CaCu (space group R-3m, rhombohedral); rSCAN; energy of formation -0.10 eV/atom
SrCaRu2P2 (space group Imma); GAM; energy of formation -0.64 eV/atom
NiPSe (space group P3m1, trigonal); r2SCAN+rVV10; energy of formation -0.18 eV/atom
TiAl<sub>2</sub> (space group P6/mmm, hexagonal); RPA@r2SCAN (remark: doubtful: it includes the strain energy of another functional's geometry); energy of formation -0.31 eV/atom
HfNbTiN<sub>3</sub> (space group P312, trigonal); BEEF-vdW; energy of formation -1.19 eV/atom
CdHg3Zn2Te6 (space group P3m1); DFT (PBEsol); energy of formation -0.25 eV/atom
Sc4SiGe3 (space group Cm); DFT (r2SCAN); energy of formation -0.90 eV/atom
NbSi2C3 (space group Imm2); rSCAN (remark: doubtful: it includes the strain energy of another functional's geometry); energy of formation 0.00 eV/atom